Computed values

OH-terminated 4H-SiC(0001) (one OH per surface Si atom), reaction O-H* + HfCl4 → O-HfCl3* + HCl, surface cell area 0.98 nm², p = 10 Pa by transition-state theory on rev-vdW-DF2//r2SCAN+rVV10 (remark: this method missed its lab check on sticking probabilities; an unconfirmed saddle; on the hexagonally stacked one of this polytype's two terraces; with estimated vibrations) → common logarithm of the net per-site reaction rate in s⁻¹ at 150 °C, competition from other reactions ignored 4.1, common logarithm of the net per-site reaction rate in s⁻¹ at 250 °C, competition from other reactions ignored 4.0, common logarithm of the net per-site reaction rate in s⁻¹ at 350 °C, competition from other reactions ignored 3.6, common logarithm of the net per-site reaction rate in s⁻¹ at 450 °C, competition from other reactions ignored 3.2
amorphous Si$_{3}$N$_{4}$ surface with 4.3 NH$_{2}$ nm⁻² and 4.3 NH nm⁻², reaction N-H* + Mo(cht)(CO)3 → N-Mo(CO)3(cht·H)* (Mo(cht)(CO)3 = tricarbonyl(cycloheptatriene)molybdenum), surface cell area 1.16 nm², p = 10 Pa by transition-state theory on r2SCAN+rVV10 (remark: this method missed its lab check on sticking probabilities; a higher saddle may lie on the way; a lower path may exist; its edge-sharing tetrahedra may be unusually reactive; one patch of a glass that a learned potential made; the product can fall back, so it assumes a further step that takes 1 s; the slab has a lower form; with estimated vibrations) → common logarithm of the net per-site reaction rate in s⁻¹ at 150 °C, competition from other reactions ignored -19.1, common logarithm of the net per-site reaction rate in s⁻¹ at 250 °C, competition from other reactions ignored -18.3, common logarithm of the net per-site reaction rate in s⁻¹ at 350 °C, competition from other reactions ignored -17.7, common logarithm of the net per-site reaction rate in s⁻¹ at 450 °C, competition from other reactions ignored -17.3